Calculated properties

With HSE, we obtain for BaMgAg2Al (space group I-4m2) (+1% uniaxial strain along [110]) an average DOS within approximately ±0.2 eV of the Fermi level of 0.424 states/eV per atom.
With PET-OMat-S (machine-learned potential), we obtain for MnO₃Zr (space group R3c) a C44 of 66.69 GPa, a ν (Hill average) of 0.322, a longitudinal wave velocity of the polycrystalline aggregate of 6.915 km s⁻¹, an isotropic aggregate VS of 3.544 km s⁻¹ and a Debye temperature from elastic constants of 508.7 K.
Calculations on KRbS₅ (space group Cm) with DFT-LDA yield a calculated bandgap energy of 1.16 eV.
Calculations on CdPt₂Sc (space group P4/mmm) with TM yield an average DOS within approximately ±0.2 eV of the Fermi level of 0.277 states/eV per atom and a mean magnitude of the group velocity on the Fermi surface of 7.734 10⁵ m/s.
Calculations on Pb₂Sb₂Sr (space group R3̄m) with GGA-PBEsol yield a V/N of 33.6 Å3/atom.
With HSEsol, we obtain for a sheet of ZnCl2 (+1.5% biaxial strain in its plane) an ionization energy of 8.85 eV.
With DFT-LDA, we obtain for C₄NTi₅ (space group Immm) an average DOS within approximately ±0.2 eV of the Fermi level of 0.208 states/eV per atom.
Calculations on Co₃Ir₃Ta₂ (space group Pm) (using the Mo₂Ir₃Co₃ cell parameters) with r²SCAN yield an avg. NN distance rNN of 2.580 angstrom and a mean distance between the tantalum site and the 12 closest atoms of 2.668 angstrom.
With GGA-PBEsol, we obtain for HgSTe₃Zn₃ (space group R3m) ((0001) biaxial strain, ε = -0.75%) a strain energy per atom of 0.985 meV per atom and a half-trace of the in-plane stress tensor (compression negative) of -0.698 GPa.
With GGA-PBEsol, we obtain for AgAu₂Ta₃Zn₆ (space group Cmmm) a Debye temperature from elastic constants of 279.6 K.
With r²SCAN, we obtain for Rb2UBr6 (space group Fm-3m) (+4.5% biaxial strain in the (001) plane, other dimensions held) (remark: doubtful) a calculated bandgap energy of 0.00 eV.
Calculations on a 2D slab of MoTe₂ with r²SCAN yield a workfunction of 4.69 eV.
Calculations on As₃Li₄MnO₁₂V (space group P1) with r²SCAN (remark: doubtful) yield a harmonic average of the effective mass of holes over crystal directions of 5.965 m₀.
Calculations on ordered Mo₀.₅W₀.₅O₃ (space group P4mm) (uniaxially strained by -2.4% along [110], zero transverse strain) with r²SCAN yield an avg. NN distance rNN of 1.799 angstrom, a d_min(Mo–first shell) of 1.704 angstrom and a maximum first-shell Mo–neighbour separation r_max of 1.907 angstrom.
With PET-MAD-S 1.6 (machine-learned potential), we obtain for Hf₂NZr (space group Cmmm) a minimum optical phonon frequency ω_min at the Γ point (imaginary modes negative) of 111.1 1/cm.
With TASK, we obtain for Cu₅Ta₃ (space group P4/mmm) (+2.4% equibiaxial strain in (001), other strain components zero) an average DOS within approximately ±0.2 eV of the Fermi level of 0.831 states/eV per atom.